Computed values

1. SnCrO4 [#12]: r²SCAN+U Cr phonon band center 315 cm⁻¹, Sn phonon band center 209 cm⁻¹, O phonon band center 467 cm⁻¹
2. Ga2SrB2O7 [#63]: r²SCAN Sr phonon band center 125 cm⁻¹, Ga phonon band center 249 cm⁻¹, B phonon band center 908 cm⁻¹, O phonon band center 508 cm⁻¹
3. C2HN3 [Cmc21]: r²SCAN C phonon band center 931 cm⁻¹, H phonon band center 1769 cm⁻¹, N phonon band center 806 cm⁻¹
4. ZnBa3ON2 [#123]: r²SCAN Ba phonon band center 91 cm⁻¹, Zn phonon band center 179 cm⁻¹, O phonon band center 217 cm⁻¹, N phonon band center 349 cm⁻¹
5. Ni8Ge [#139]: r²SCAN Ni phonon band center 205 cm⁻¹, Ge phonon band center 175 cm⁻¹
6. AlZnPS [#160]: r²SCAN Zn phonon band center 144 cm⁻¹, Al phonon band center 321 cm⁻¹, P phonon band center 313 cm⁻¹, S phonon band center 268 cm⁻¹
7. Mg2CaBaGe2 [#164]: r²SCAN Ba phonon band center 74 cm⁻¹, Ca phonon band center 162 cm⁻¹, Mg phonon band center 212 cm⁻¹, Ge phonon band center 121 cm⁻¹
8. NbCrBa2O6 [#194]: r²SCAN+U Ba phonon band center 109 cm⁻¹, Cr phonon band center 313 cm⁻¹, Nb phonon band center 254 cm⁻¹, O phonon band center 405 cm⁻¹
9. 6H-perovskite Ir2YBa3O9: r²SCAN phonon band center 292 cm⁻¹, T_D derived from the average phonon frequency 561 K, widest phononic band gap 124 cm⁻¹, zero-point vibrational energy 54.3 meV/atom, c_v at 298 K 0.298 J/g·K
10. Ir2CaBa7O12 [#155]: r²SCAN phonon band center 249 cm⁻¹, T_D derived from the average phonon frequency 477 K, widest phononic band gap 14 cm⁻¹, zero-point vibrational energy 46.2 meV/atom, c_v at 298 K 0.301 J/g·K
11. CuGaAlO4 [P4122]: r²SCAN Cu phonon band center 215 cm⁻¹, Ga phonon band center 248 cm⁻¹, Al phonon band center 413 cm⁻¹, O phonon band center 487 cm⁻¹
12. CuAgSb2Se4 [#5]: r²SCAN+rVV10 phonon band center 112 cm⁻¹, T_D derived from the average phonon frequency 214 K, widest phononic band gap 0 cm⁻¹, zero-point vibrational energy 20.8 meV/atom, c_v at 298 K 0.265 J/g·K
13. Ba4AgCuO6 [Cmcm]: r²SCAN Ag phonon band center 131 cm⁻¹, Ba phonon band center 105 cm⁻¹, Cu phonon band center 264 cm⁻¹, O phonon band center 330 cm⁻¹
14. V4MgO9 [#85]: r²SCAN+U Mg phonon band center 193 cm⁻¹, V phonon band center 362 cm⁻¹, O phonon band center 448 cm⁻¹
15. Sc3LaS6 [#11]: r²SCAN La phonon band center 118 cm⁻¹, Sc phonon band center 199 cm⁻¹, S phonon band center 235 cm⁻¹
16. zircon-type VEuO4: r²SCAN Eu phonon band center 131 cm⁻¹, V phonon band center 425 cm⁻¹, O phonon band center 418 cm⁻¹